Calculated properties

| formula | symmetry | theory | formation energy from the elements [eV per atom] |
|---|---|---|---|
| Tm2Mn12P7 | P-6 | PBE | -0.72 |